CH₃CH₂OH on Ru(0001) with preadsorbed ethylbenzene (1.3 molecules/nm²), 1.59 nm² cell, PhEt: ethylbenzene
functional: rev-vdW-DF2
net Bader charge of the adsorbate: -0.04 e
adsorption-induced work function change: -0.27 eV
maximum harmonic vibrational wavenumber of the adsorbate: 3360 cm⁻¹